{"formula": "OH-terminated β-Ga2O3(010) with 5.8 terminal and 5.8 bridging hydroxyls per nm²", "case": "Ga atom (in C2H5Ga; bonded to C, and to 4 O of the surface) of the adsorbed product of the step O-H* + O-GaEt2* → (O)2GaEt* + C2H6 (earlier: GaEt3 binds at O-H and loses Et as C2H6), θ = 0.73 nm⁻²", "xc": "HSE06 ΔSCF on r²SCAN+rVV10 geometries", "remark": "its lab check passed, but had no case like this; the product may have lower forms", "gallium 2p3/2 core-electron binding energy shift (ΔCEBE) from the same level in the substrate [eV]": -0.47}
{"formula": "bare (110) face of GaAs", "case": "Ga atom (bonded to 3 C, and to As of the surface) of intact adsorbed GaEt3, θ = 0.74 nm⁻²", "xc": "HSE06 ΔSCF on r²SCAN+rVV10 geometries", "remark": "its lab check passed, but had no case like this; at best metastable, as a reacted form is lower", "gallium 2p3/2 core-electron binding energy shift (ΔCEBE) from the same level in the substrate [eV]": -1.02}
{"formula": "hydroxylated SnO2(110) surface of rutile carrying 4.7 terminal plus 4.7 bridging OH per nm²", "case": "Ga atom (in C2H6GaO; bonded to O and C, and to 2 O of the surface) of the adsorbed product of the step O-GaEt2* + H2O → O-GaEt(OH)* + C2H6 (earlier: GaEt3 binds at O-H and loses Et as C2H6), θ = 0.78 nm⁻²", "xc": "HSE06 ΔSCF on r²SCAN+rVV10 geometries", "remark": "not checked against measurements; the product may have lower forms", "Ga 2p3/2 CLS relative to gas-phase GaEt3 reference (Ga bonded to 3 C) [eV]": 0.03}
{"formula": "GaN(10-10), with one NH2 on each top Ga and one H on each top N", "case": "surface Ga atom (bonded to 3 N, and to N of the adsorbate; 1.8 Å below the adsorbate-free surface's top heavy atom) beside the adsorbed product of the step NH2* + N2H4 → NHNH2* + NH3, coverage 1.01 per nm²", "xc": "PBEsol ΔSCF on r²SCAN+rVV10 geometries", "remark": "its lab check passed, but had no case like this; the product may have lower forms", "gallium 2p3/2 core-electron binding energy shift (ΔCEBE) from the same level in the substrate [eV]": 0.11}
{"formula": "α-cristobalite SiO2(101) with 4.9 single silanols per nm²", "case": "Ga atom (in C4H11GaN2; bonded to 2 N, and to 2 O of the surface) of the adsorbed product of the step O-Ga(NMe2)2* + H → O-Ga(NMe2)(NMeCH2)* + H2 (earlier: Ga(NMe2)3 monomer binds at O-H and loses NMe2 as HNMe2), coverage 0.61 per nm²", "xc": "HSE06 ΔSCF on r²SCAN+rVV10 geometries", "remark": "not checked against measurements; the product may have lower forms", "core-level Ga 2p3/2 binding-energy shift (relative to Ga bonded to 3 N in gaseous Ga(NMe2)3) [eV]": 1.02}
{"formula": "β-Si3N4 (10-10) surface without adsorbates", "case": "Ga atom (in a molecule with no bond to the surface; bonded to 2 C) of intact adsorbed GaMe3, θ = 0.76 nm⁻²", "xc": "HSE06 ΔSCF on r²SCAN+rVV10 geometries", "remark": "not checked against measurements; partly dissociated, with a bond stretched by over 18%; at best metastable, as a reacted form is lower; less sure, as electrons probably drifted into a level that the hole pulls down; a charge-transfer final state, so the main line may lie higher", "XPS shift ΔEB of Ga 2p3/2 relative to Ga with 3 C neighbours in trimethylgallium vapour [eV]": 2.34}
{"formula": "bare Co(0001)", "case": "Ga atom (bonded to 3 C, and to 3 Co of the surface) of intact adsorbed GaEt3, coverage 1.19 per nm²", "xc": "RPBE ΔSCF on r²SCAN+rVV10 geometries", "remark": "not checked against measurements; at best metastable, as a reacted form is lower", "ΔBE(Ga 2p3/2) + Φ(adsorbate-free surface), relative to Ga coordinated to 3 C in gaseous GaEt3 [eV]": -2.18}